Simulation summary

Crystal; Symmetry; Case; Functional; Remark; Electron work function [eV]
Ti5Mo; P-1; (001) surface, 6.6 Å film; DFT (r2SCAN); -; 4.29
intermetallic WPtNi2(1 0 0) surface; I-4m2, tetragonal; 3.6 Å thick; vdW-DF-C09; -; 4.85
Ti6MnP2 (titanium manganese phosphide); P-62m, hexagonal; (10-10)-oriented surface, 5.9 Å thick; DFT (r2SCAN); doubtful; 3.64
Fe2Sb3; R-3c; (10-11) surface, 10.4 Å film; DFT-PBEsol; -; 4.53
Sr2Ti2As2OF2(1 0 0) surface; I4/mmm, tetragonal; 6.0 Å thick; hybrid DFT (HSE06); doubtful: this k-mesh is coarse for a metal; 3.11
Mg2NiSi; P63/mmc; (11-20) surface, 10.2 Å film; hybrid DFT (HSE06); -; 4.10
intermetallic Sc3Zn2In(1 1 0) surface; P4/mmm, tetragonal; 11.7 Å thick; DFT (LDA); -; 4.07
intermetallic Ti4InGa(1 0 0) surface; C2/m, monoclinic; 13.5 Å thick; r2SCAN+SOC; -; 3.85
WAlO4; P21/c; (010) surface, 9.0 Å film; DFT-PBEsol; -; 4.67
intermetallic LaCo2Ga5(1 0 0) surface; Immm, orthorhombic; 7.9 Å thick; DFT-PBEsol; -; 4.33
monoclinic V6C5(1 1 0) surface; C2/m, monoclinic; 12.5 Å thick; DFT-PBEsol; -; 3.46
intermetallic AuCu2Zn(1 0 0) surface; I4/mmm, tetragonal; 3.8 Å thick; DFT-PBEsol; -; 4.76